Calculations on trigonal Sc2C(0001) on a monoclinic Y2SiO5(20-1) substrate, coincidence cell 2 with r²SCAN+rVV10 (remark: this method failed a lab check: work of separation) yield an ideal work of separation of 1.38 J/m².

Calculations on body-centered tetragonal In(101) on a C15 PrMg2(111) substrate with r²SCAN+rVV10 yield an ideal work of separation of 2.20 J/m², a shortest nearest-neighbor distance across the interface of 2.91 Å and a ΔΦ (In relative to PrMg2) of 0.647 eV.

Calculations on cubic MgAg(100) on a tetragonal TiAl3(112) substrate with r²SCAN+rVV10 yield an ideal work of separation of 2.33 J/m², a shortest nearest-neighbor distance across the interface of 2.58 Å and a ΔΦ (MgAg relative to TiAl3) of -0.0237 eV.

Calculations on monoclinic Zn2V2O7(021) on a zinc-blende AlSb(110) substrate with r²SCAN+rVV10 yield an ideal work of separation of 1.21 J/m², a shortest nearest-neighbor distance across the interface of 1.78 Å and an interface dipole barrier of 0.749 eV.